Task: estimate the vdW-DF2 result for Pd$_{6}$CuAu$_{2}$Zn$_{3}$ (Cmmm) (P = 5 GPa).
Answer: near-Fermi-level density of states (DOS, window half-width ≈ 0.4 eV) 0.280 states/eV per atom

Task: estimate the r2SCAN result for TaNb$_{3}$Ga$_{2}$B$_{2}$ (Cm).
Answer: near-Fermi-level density of states (DOS, window half-width ≈ 0.4 eV) 0.339 states/eV per atom, highest Γ-point phonon frequency of the simulation cell 696.7 1/cm and E$_{mix}$ (ref. Ta$_{2}$GaB and Nb$_{2}$GaB, both R3m) 2.106 meV per atom

Task: estimate the LDA result for BaSr$_{3}$Pt$_{4}$Ni$_{4}$ (Pmm2).
Answer: near-Fermi-level density of states (DOS, window half-width ≈ 0.4 eV) 0.684 states/eV per atom

Task: estimate the PBEsol result for HfTa$_{2}$W$_{3}$C$_{6}$ (P4/mmm).
Answer: near-Fermi-level density of states (DOS, window half-width ≈ 0.4 eV) 0.382 states/eV per atom, G$_{VRH}$ 214.6 GPa, Young's modulus (Voigt–Reuss–Hill average) 534.4 GPa, second-order elastic constant C$_{11}$ 610.1 GPa, second-order elastic constant C$_{12}$ 315.9 GPa and second-order elastic constant C$_{13}$ 124.3 GPa